hexagonal Ta$_3$GaB$_4$ (P-6m2) / DFT (PBEsol) / phonon-limited resistivity along the most conductive direction at room temperature: 8.46 uOhm cm / ratio of the largest to the smallest principal resistivity: 3.56 / Ziman resistivity ρ$_e$-ph at T = 77 K: 1.37 uOhm cm / temperature coefficient of resistivity (TCR) due to electron-phonon scattering at room temperature: 0.43 % per K / electron mean free time in the Drude model at room temperature: 12.6 fs / unscreened plasma energy ħω_p calculated with the PBEsol functional: 5.92 eV